DFT results

LAK on r2SCAN geometries gives an O atom (bonded to 1 In, 2 Ga and 1 Zn at 1.84 to 2.41 Å) in amorphous InGaZnO4 of low density (5.53 g/cm³) (defect-free, quenched sample 1) (remark: such values missed their lab check; a learned potential made the glass) a NQCC C_Q for ¹⁷O of -3.22 MHz.